Simulation summary

formula; system; functional; result
gaseous SiH(NSi2H6); name: (disilylamido)hydridosilicon; ωB97M-V//ωB97X-D3(BJ); "Si-centred 3p character of the orbital holding the additional electron in the structurally relaxed anion 91 %; N-centred 2p character of the orbital holding the additional electron in the structurally relaxed anion 6 %; excess-electron orbital RMS radius (optimised anion) 2.1 Å"
gaseous SiMe2Cl; name: chlorodimethylsilicon; ωB97M-V//ωB97X-D3(BJ); "Si-centred 3p character of the orbital holding the additional electron in the structurally relaxed anion 51 %; Si-centred 3s character of the orbital holding the additional electron in the structurally relaxed anion 23 %; C-centred 2p character of the orbital holding the additional electron in the structurally relaxed anion 7 %; Cl-centred 3p character of the orbital holding the additional electron in the structurally relaxed anion 7 %; H-centred 1s character of the orbital holding the additional electron in the structurally relaxed anion 6 %; excess-electron orbital RMS radius (optimised anion) 1.9 Å"
gaseous SiF(OSiH3); name: fluoro(siloxo)silicon; ωB97M-V//ωB97X-D3(BJ); "Si-centred 3p character of the orbital holding the additional electron in the structurally relaxed anion 86 %; O-centred 2p character of the orbital holding the additional electron in the structurally relaxed anion 5 %; F-centred 2p character of the orbital holding the additional electron in the structurally relaxed anion 4 %; share of the attached electron's orbital in the relaxed anion not accounted for by the isolated atoms' occupied shells 5 %; excess-electron orbital RMS radius (optimised anion) 2.2 Å"
gaseous SiMe2(nPr); name: dimethyl(propyl)silicon; ωB97M-V//ωB97X-D3(BJ); "Si-centred 3p character of the orbital holding the additional electron in the structurally relaxed anion 60 %; Si-centred 3s character of the orbital holding the additional electron in the structurally relaxed anion 19 %; H-centred 1s character of the orbital holding the additional electron in the structurally relaxed anion 9 %; C-centred 2p character of the orbital holding the additional electron in the structurally relaxed anion 6 %; excess-electron orbital RMS radius (optimised anion) 2.0 Å"